DFT results

Compound & Space group & Method & Volume per atom [Å3/atom] \\
\hline
PbLa7GaAl7O24 & P1 & r2SCANh & 11.0 \\